1. a-InGaZnO$_4$ at a low density of 5.53 g/cm³, Ga atom (bonded to 4 O at 1.82 to 1.91 Å), pristine structure from quench run 4: LAK on r2SCAN geometries (remark: such values missed their lab check; a learned potential made the glass) quadrupole interaction constant C_Q of the ⁷¹Ga nucleus -18.5 MHz